Calculated properties

Crystal & Symmetry & Theory & Remark & Result \\
\hline
monoclinic Sr$_{2}$Mg$_{2}$Ag & C2/c & r²SCAN & - & shear modulus 11.2 GPa; tensile modulus 29.4 GPa; ν 0.31; density 3.45 g/cc; incompressibility K 26.1 GPa; universal anisotropy factor A$_{U}$ 0.95 \\
hexagonal Pd$_{6}$GeSi$_{2}$ & P-62m & r²SCAN & - & Pd 4d PDOS per atom integrated over occupied states 9.3; occupied Pd 4d band centre relative to E$_{F}$ -3.54 eV; Ge 4s PDOS per atom integrated over occupied states 1.4; occupied Ge 4s band centre relative to E$_{F}$ -9.59 eV; Ge 4p PDOS per atom integrated over occupied states 2.8; occupied Ge 4p band centre relative to E$_{F}$ -4.42 eV \\
tetragonal Ca$_{2}$IrPd$_{3}$Ge$_{4}$ & P-4m2 & r²SCAN & - & mean Ca Bader volume 13.6 Å3; mean Ir Bader volume 22.9 Å3; mean Pd Bader volume 21.0 Å3; mean Ge Bader volume 17.7 Å3 \\
trigonal MgGeIrO$_{6}$ & P-31c & r²SCAN & - & E_above_hull 70 meV per atom; cohesive energy of the solid 4.87 eV per atom; density 6.70 g/cc; formation energy with SOC -1.571 eV per atom \\
orthorhombic YRhGa & Pnma & r²SCAN & - & interband ε$_{2}$ averaged over 800–2500 nm 31 \\
monoclinic C$_{7}$H$_{10}$O$_{4}$S$_{2}$ & Cc & r2SCAN+rVV10 & - & S 3p PDOS per atom integrated over occupied states 3.3; occupied S 3p band center relative to the valence band maximum -3.27 eV \\
orthorhombic LaAg$_{10}$Zn$_{2}$ & Fmmm & r²SCAN & metallic, and in good metals electrons carry most of the heat & B/G 3.80; longitudinal speed of sound 3.67 km s⁻¹; sound velocity v$_{T}$ (shear mode) 1.62 km s⁻¹; Debye-averaged speed of sound 1.83 km s⁻¹; θ$_{D}$ 206 K; minimum lattice thermal conductivity 0.55 W m-1 K-1 \\
triclinic BiVO(PO$_{4}$) & P-1 & HSE & - & computed lowest direct bandgap 2.17 eV; computed E$_{g}$ (with SOC) 1.84 eV \\
orthorhombic Ho$_{2}$ZrS$_{5}$ & Pnma & r²SCAN & - & ΔH$_{f}$ -2.18 eV per atom \\
monoclinic Ba$_{2}$NpO$_{2}$(PO$_{4}$)$_{2}$ & C2/m & r²SCAN & - & m*$_{DOS}$ (electrons) 11 m₀; effective DOS N$_{c}$ (T = 300 K) 8.7e+20 per cm³; energy offset of the next same-spin conduction band 0.00 eV; energy distance to the bottom of the conduction band of opposite spin 0.31 eV; m*$_{DOS}$,h 28 m₀; valence-band effective DOS at 300 K 3.7e+21 per cm³ \\
monoclinic CaMn$_{3}$P$_{2}$ & C2/m & r²SCAN & - & d(log moment)/d(log volume) 0.74; incompressibility K 46.3 GPa \\
rhombohedral Sc$_{2}$NiZn$_{3}$ & R-3m & r²SCAN & - & electric field gradient V$_{zz}$ at Sc 0.47 ×10²¹ V/m²; electric field gradient asymmetry η at the scandium nucleus 0.00; unsigned quadrupole coupling constant (QCC) of Sc 2.48 MHz; highest nuclear quadrupole resonance frequency of scandium 0.531 MHz; electric field gradient V$_{zz}$ at Ni -0.49 ×10²¹ V/m²; electric field gradient asymmetry η at the nickel nucleus 0.00 \\
monoclinic YGaAl & C2/m & r²SCAN & - & average volume per atom 20.5 A^3/atom \\
hexagonal FrIrO$_{3}$ & P6$_{3}$/mmc & r²SCAN & - & imaginary part of the interband dielectric function at 3 eV 1.7; imaginary part of the interband dielectric function at 5 eV 1.3 \\
tetragonal In$_{2}$Bi & I4/mmm & r2SCAN+rVV10 & - & occupied Bi 6p band centre relative to E$_{F}$ -2.90 eV \\
monoclinic (NH$_{4}$)$_{2}$C$_{4}$O$_{4}$ & C2/m & r2SCAN+rVV10 & - & splitting of the top two valence bands 0.49 eV \\
rhombohedral Ra$_{2}$CdB$_{6}$O$_{12}$ & R-3 & r²SCAN & - & average Bader charge of Ra 1.72 e; average Bader charge of Cd 1.41 e; average Bader charge of B 2.41 e; average Bader charge of O -1.61 e \\
Au8Al2Bi & C2/m & r²SCAN & - & plasma frequency 5.27 eV; √⟨v_F²⟩ 8.50 ×10⁵ m/s; bulk resistivity × electron mean free path 16.1 ×10⁻¹⁶ Ω m²; lowest plasma frequency ω$_{p}$ 5.08 eV; largest principal value of ω$_{p}$ 5.58 eV; ρλ along the most favorable axis 15.0 ×10⁻¹⁶ Ω m² \\
monoclinic Rb$_{3}$Y$_{2}$ScS$_{6}$ & C2/m & r2SCAN+rVV10 & - & elastic constant C$_{11}$ 96.6 GPa; elastic constant C$_{12}$ 27.0 GPa; elastic constant C$_{13}$ 28.3 GPa; elastic constant C$_{22}$ 96.7 GPa; elastic constant C$_{23}$ 28.3 GPa; elastic constant C$_{33}$ 92.5 GPa \\
CsScP2Se2S5 & C2 & r2SCAN+rVV10 shifted to the HSE06 gap & - & refractive index at 589 nm approximately along c* 2.29; n (E ∥ b, λ = 589 nm) 2.43; n(589 nm) at 8° from the a axis 2.45 \\
monoclinic Mg$_{2}$SnNb$_{2}$O$_{8}$ & C2/c & r²SCAN & - & ΔH$_{f}$ -2.66 eV per atom \\
orthorhombic Cs$_{2}$Mn$_{3}$Te$_{4}$ & Ibam & r2SCAN+rVV10 & - & electric field gradient V$_{zz}$ at Cs -2.88 ×10²¹ V/m²; electric field gradient asymmetry η at the cesium nucleus 0.42; unsigned quadrupole coupling constant (QCC) of Cs 0.239 MHz; highest nuclear quadrupole resonance frequency of cesium 0.050 MHz; electric field gradient V$_{zz}$ at Te -10.3 ×10²¹ V/m²; electric field gradient asymmetry η at the tellurium nucleus 0.27 \\
LaPdPb & P-62m & r²SCAN & - & N_5d(E$_{F}$) of La in states/(eV·La atom) 0.38; N_4f(E$_{F}$) of La in states/(eV·La atom) 0.040; N_4d(E$_{F}$) of Pd in states/(eV·Pd atom) 0.11; N_6s(E$_{F}$) of Pb in states/(eV·Pb atom) 0.033; N_6p(E$_{F}$) of Pb in states/(eV·Pb atom) 0.23 \\
monoclinic C$_{2}$H$_{14}$N$_{2}$O$_{6}$P$_{2}$ & P2$_{1}$/c & r2SCAN with spin–orbit coupling & - & E$_{g}$ (r2SCAN+SOC) 6.76 eV \\